Simulation summary

At the DFT-PBE level, Ga substituting for Si in orthorhombic PtSi (Pnma) (1 in 16) (remark: doubtful: it includes the strain energy of another functional's geometry) shows a substitution energy of -0.32 eV.
According to PBE+D3, the point defect Sn_Ga (4-fold site) in inverse spinel MgGa2O4 (Imma) (on 1 of 16 sublattice sites) (remark: doubtful: it includes the strain energy of another functional's geometry) has a substitution energy of 2.22 eV.
According to PW91, the point defect N_O (next to 2 Nb and 1 Ta) in TaNbO5 (Pmn2_1) (on 1 of 20 sublattice sites) (remark: doubtful: it includes the strain energy of another functional's geometry) has a substitution energy of 4.27 eV.
At the SevenNet-l3i5 (machine-learned potential) level, S substituting for N in In2NAs (P3m1) (1 in 9) shows a substitution energy of -2.05 eV.
At the DFT-PBE level, the point defect Ga_Al (site 3 of 4) in TiTaAl4 (Amm2) (on 1 of 24 sublattice sites) shows a substitution energy of 0.14 eV.
According to MACE-MPA-0 (machine-learned potential), Sn substituting for In (site 3 of 3) in In3Al3P5As (P3m1) (1 in 12) has a substitution energy of 0.46 eV.
According to r²SCAN+SOC, the point defect Pb_Nb in NbWMo (P3m1) (on 1 of 9 sublattice sites) (remark: doubtful: it includes the strain energy of another functional's geometry) has a substitution energy of 2.72 eV.
At the DFT-PBEsol level, the point defect Cl_O (site 4 of 4) in Re3MoO12 (P4/mmm) (on 1 of 24 sublattice sites) (remark: doubtful: the cell isn't fully relaxed) shows a substitution energy of 2.55 eV.
At the MACE-MPA-0 (machine-learned potential) level, the point defect Na_Hf in ordered Hf0.5Ti0.5N (P4/mmm) (on 1 of 8 sublattice sites) shows a substitution energy of 2.61 eV.
At the r²SCAN+D3(BJ) level, the point defect Sb_S (next to 3 Mo) in TiMoS4 (P-6m2) (on 1 of 16 sublattice sites) shows a substitution energy of 2.34 eV.
At the rSCAN level, the point defect Bi_Se (site 1 of 2) in SnPtS2Se2 (P3m1) (on 1 of 8 sublattice sites) (remark: doubtful: it includes the strain energy of another functional's geometry) shows a substitution energy of 1.61 eV.
At the PW91 level, As substituting for C (site 2 of 5) in Ta2Si3C5 (Cm) (1 in 15) (remark: doubtful: it includes the strain energy of another functional's geometry) shows a substitution energy of 0.26 eV.
According to DFT-r2SCAN, the point defect Ge_Bi in KBi2 (Fd-3m) (on 1 of 16 sublattice sites) (remark: doubtful: the k-mesh, or the interpolation on it, may be too coarse) has a substitution energy of 0.94 eV.
According to PET-OMAD-S (machine-learned potential), S substituting for P in Al2NP (R3m) (1 in 7) has a substitution energy of -1.25 eV.
According to DFT-r2SCAN, the point defect Hf_Y in YRu2Si2 (I4/mmm) (on 1 of 5 sublattice sites) has a substitution energy of 1.08 eV.
According to PBE+D3(BJ), Bi substituting for Al in hcp Al (P63/mmc) (1 in 48) (remark: doubtful: it includes the strain energy of another functional's geometry) has a substitution energy of 1.65 eV.